Simulation summary

AlLaS2 in P2_1/m was studied in TPSS, where its electron band mass equals 0.40 mₑ.
Within HSE06, ordered Sn0.4Si0.3Ge0.3 in Cm is found to have an electron band mass of 0.14 mₑ.
W4S2TeSe5 in Cm was studied in optB88-vdW, where its electron band mass equals 0.49 mₑ.
Within r²SCAN, bismuth niobate in Cm is found to have an electron band mass of 0.84 mₑ.
Within r²SCAN, Al2GaNP2 in Cm is found to have an electron band mass of 0.38 mₑ.
Within vdW-DF-cx, Y3LaO8 in Cm is found to have an electron band mass of 0.63 mₑ.
ScAlO3 in Pm-3m was studied in TASK, where its electron band mass equals 0.71 mₑ.
Within MS1, GaHg2NaS4 in I-42m is found to have an electron band mass of 0.14 mₑ.
Within r²SCAN, HfZnS3 in R-3c is found to have an electron band mass of 0.42 mₑ.
InLuC3N6 in R3c was studied in r²SCAN, where its electron band mass equals 0.88 mₑ.
As3PTe6 in Cm was studied in HSE06+D3(BJ), where its electron band mass equals 0.14 mₑ.
Within AM05, ZnHfN2 in I41/amd is found to have an electron band mass of 0.38 mₑ.
Be2Ca3BaN4 in Amm2 was studied in r²SCAN, where its electron band mass equals 0.34 mₑ.
Within TPSS, TlY2CsSe4 in P-6m2 is found to have an electron band mass of 0.67 mₑ.
zinc metasilicate in Amm2 was studied in r²SCAN, where its electron band mass equals 0.43 mₑ.
Within HSE06, ZnHgCa2Se4 in R3m is found to have an electron band mass of 0.16 mₑ.
RuTaLiGe in F-43m was studied in PBEsol, where its electron band mass equals 0.37 mₑ.
Pb2ZnMgBr8 in C2/m was studied in r²SCAN, where its electron band mass equals 0.61 mₑ.
Within HSE06, PbThCs2SeS3 in Pm is found to have an electron band mass of 0.62 mₑ.
Within vdW-DF-cx, RbBrCl2 in R-3m is found to have an electron band mass of 1.16 mₑ.
MgCdZnTe3 in Cm was studied in PBEsol, where its electron band mass equals 0.11 mₑ.
Na2SrSnTe4 in I-42m was studied in PBEsol (remark: doubtful: the gap is so narrow that the bands may be inverted), where its electron band mass equals 0.29 mₑ.
Cd2BeSe3 in P3m1 was studied in LDA, where its electron band mass equals 0.09 mₑ.
ZnK2RbCsSb2 in R3m was studied in LDA, where its electron band mass equals 0.24 mₑ.